orthorhombic NiGe₂ (nickel germanide) (Cmce, #64) by r²SCAN -> theoretical density 7.62 g cm⁻³, decomposition energy ΔE_d (compound minus competing phases) 89 meV/atom, atomization energy per atom 4.22 eV per atom, electronic density of states at the Fermi level N(E_F) 0.37 per eV per atom
Ni31MnO32 (Immm) by r²SCAN+U -> maximum local moment m_max 4.17 μ_B, saturation magnetization 0.06 T, ferromagnetic stabilization energy relative to the lowest competing magnetic order -107 meV per magnetic atom
tetragonal Ba4 Hf4 Nb4 O19 Sr2 (I4/mmm, #139) by r²SCAN -> theoretical density 7.41 g cm⁻³, decomposition energy ΔE_d (compound minus competing phases) 37 meV/atom, atomization energy per atom 6.81 eV per atom, electronic density of states at the Fermi level N(E_F) 0.08 per eV per atom
anatase TiO₂ (I4₁/amd, #141) by HSE -> ΔE_f -3.2 eV per atom [measured: formation enthalpy = -938.7 kJ/mol (anatase, 298.15 K)]
tetragonal Na-Rh-Sn compound NaRhSn (P4/nmm, #129) by r²SCAN -> mean atomic volume 23 A^3/atom
tetragonal LiBeVO₄ (lithium beryllium vanadium oxide) (I4̄, #82) by r²SCAN+U -> rigidity modulus 43 GPa, Young's modulus E 104 GPa
Fe4Ni5Al10 (I4/m), (100) surface by r²SCAN -> surface energy per unit area 2.2 J m-2
monoclinic HfTi₂N₃ (hafnium titanium nitride) (C2/c, #15) by r²SCAN -> magnetization M 0.0 μB per atom
HfZnGa2 (P4/mmm), (111) surface, slab: large by r²SCAN -> r²SCAN adsorption energy of H -0.45 eV
tetragonal CdBeSe₂ (cadmium beryllium selenide) (I4̄2d, #122) by r²SCAN+rVV10, without spin-orbit coupling, averaged at 300 K, over all directions -> direction-averaged hole mass 0.68 m₀
orthorhombic Ni₃Sn₂Sb (nickel tin antimonide) (Immm, #71), (001) surface plane by the study of adsorption in HSE06 (starting from r²SCAN's structures) -> S adsorption energy (HSE06) -0.96 eV
trigonal Zr₅TaC₆ (zirconium tantalum carbide) (P3̄m1, #164) by r²SCAN -> mean atomic volume 13 A^3/atom